Calculated properties

Q: What does DFT (PBE) give for an As_O center in cubic BaZrO3 (dopant: As, 8.33%)?
A: The mean dopant-site bond length (CN = 2) is 2.627 Å and the relative change in mean atomic volume is 10.64 %.

Q: What does DFT-LDA give for a F_O center (next to 2 Si) in TiSi2O6 (C222, #21) (dopant: F, 4.17%)?
A: The mean dopant-site bond length (CN = 2) is 1.752 Å and the relative change in mean atomic volume is -10.36 %.

Q: What does DFT (PBE) give for a Zn_Cu center (site 2 of 2) in Cu2PbO2 (C2/c, #15) (dopant: Zn, 25%) (remark: doubtful)?
A: The mean dopant-site bond length (CN = 2) is 1.956 Å.

Task: estimate the DFT (PBE) result for Bi substituting for S in S (P3221) (1 in 27).
Answer: mean dopant-site bond length (CN = 2) 2.565 Å and relative change in mean atomic volume 1.940 %

Task: estimate the PBE+D3(BJ) result for a Cd_Au center in I-AuBr (I4_1/amd, #141) (dopant: Cd, 25%).
Answer: mean dopant-site bond length (CN = 2) 2.857 Å and relative change in mean atomic volume 1.849 %

Task: estimate the DFT (PBEsol) result for an As_O center (site 1 of 2) in GeHfO4 (P6_3mc, #186) (1 of 24 replaced).
Answer: mean dopant-site bond length (CN = 2) 2.535 Å and relative change in mean atomic volume -4.286 %

Q: What does r2SCAN meta-GGA give for a Cl_O center in Ba2ZrTiO6 (Fm-3m, #225) (1 of 24 replaced)?
A: The mean dopant-site bond length (CN = 2) is 2.361 Å and the relative change in mean atomic volume is 3.356 %.

Q: What does DFT (PBEsol) give for a N_O center in Ba2MnMoO6 (Fm-3m, #225) (dopant: N, 4.17%)?
A: The mean dopant-site bond length (CN = 2) is 1.869 Å and the relative change in mean atomic volume is 1.047 %.

Q: What does DFT (PBE) give for Cl substituting for O (site 2 of 4) in YBCO (YBa2Cu3O7) (14.3% Cl)?
A: The mean dopant-site bond length (CN = 2) is 2.467 Å and the relative change in mean atomic volume is 12.54 %.

Task: estimate the DFT (PBE) result for Cl substituting for O in Ba2ZrSnO6 (Fm-3m) (1 in 24).
Answer: mean dopant-site bond length (CN = 2) 2.423 Å and relative change in mean atomic volume 4.834 %

Q: What does DFT (PBE) give for an As_O center (next to 2 Ga) in InGaO3 (Cm, #8) (1 of 18 replaced) (remark: doubtful: the cells may differ in a second way, such as a distortion that only some of them made, so their differences needn't come from the stated change)?
A: The mean dopant-site bond length (CN = 2) is 2.197 Å.

Task: estimate the DFT (PBE) result for Hg substituting for Ag in AgCu3O2 (R-3m) (1 in 4).
Answer: mean dopant-site bond length (CN = 2) 2.689 Å and relative change in mean atomic volume 3.212 %

Q: What does DFT (PBE) give for an Ag_Au center (2-fold site) in Au2P3 (C2/m, #12) (1 of 12 replaced) (remark: doubtful)?
A: The mean dopant-site bond length (CN = 2) is 2.415 Å.

Q: What does r2SCAN meta-GGA give for a F_O center in TiO2 (P6_422, #181) (dopant: F, 16.7%)?
A: The mean dopant-site bond length (CN = 2) is 1.957 Å.